Relaxed structures from a DFT study of the gas-phase silylation GaF3 + SiHCl3 → Ga(SiCl3)F2 + HF

They can include metastable forms and fragments. Learned potentials proposed many of the starting structures.

The reactants' complex (3 Cl, 3 F, 1 Ga, 1 H and 1 Si atoms, singlet), relaxed in ωB97X-D3(BJ):
9
pbc="F F F"
Ga 0.209 -0.566 -1.759
F -1.182 0.191 -2.484
F 1.397 0.495 -1.012
F 0.741 -2.12 -2.337
Cl -0.878 2.08 0.642
Si -0.08 0.472 1.534
H 1.377 0.478 1.614
Cl -0.895 0.193 3.359
Cl -0.689 -1.223 0.444
